DFT results

gaseous AlH(nPr), name: hydrido(propyl)aluminium | ωB97X-D3(BJ) | distance between the central Al atom and a coordinating H atom: 1.609 Å | distance between the central Al atom and a coordinating C atom: 1.977 Å | C–Al–H interatomic angle: 116 °
gaseous AlH(NHMe)⁻, singlet, anion of: hydrido(methylamido)aluminium | ωB97X-D3(BJ) | distance between the central Al atom and a coordinating H atom: 1.706 Å | Al–N interatomic distance: 1.853 Å | H–Al–N interatomic angle: 94 °
gaseous AlH3(CO)⁻, doublet, anion of: carbonyltrihydridoaluminium | ωB97X-D3(BJ) | distance between the central Al atom and a coordinating H atom: 1.628 Å | Al–C interatomic distance: 2.078 Å | θ_min(C–Al–H): 104 ° | largest angle subtended at Al by C and H: 112 ° | θ_min(H–Al–H): 112 ° | maximum H-Al-H angle: 113 °
the gas-phase ligand exchange AlF3 + BH3 → AlHF2 + BH2F | ωB97X-D3(BJ) | length of the new aluminum–hydrogen bond in the first reaction product: 1.56 Å | Al–H Mayer bond order in the first product (new bond): 0.97 | Hirshfeld atomic charge of aluminum in product 1: 0.72 e | B-F bond length in the second product (bond formed by the reaction): 1.32 Å | Mayer bond order (MBO) of the newly formed B–F bond in the second product: 1.21 | Hirshfeld charge of the boron atom in the second product: 0.26 e